Simulation summary

Ca6Sn2Ge in P-62m was studied in DFT-r2SCAN (remark: may be too low, without LO-TO splitting), where its max. phonon frequency equals 234 cm^-1.
Sc5Te3 in P6_3/mcm was studied in DFT-r2SCAN, where its max. phonon frequency equals 287 cm^-1, its phonon band centre equals 156 cm^-1, its Debye characteristic temperature from the first moment of the phonon spectrum equals 299 K, its maximum phonon gap equals 0 cm^-1, its zero-point energy equals 29.0 meV per atom and its cv at 298 K equals 0.312 J g⁻¹ K⁻¹.